DFT results

Within rev-vdW-DF2, S at a subsurface interstitial site of Nb(110) (1.6 S atoms/nm², most stable site 2.15 to 4.3 Å deep) is found to have a vibrational frequency of S in the fixed host (lowest of three modes) of 373 cm⁻¹, a vibrational frequency of S in the fixed host (middle of three modes) of 373 cm⁻¹ and a vibrational frequency of S in the fixed host (highest of three modes) of 509 cm⁻¹.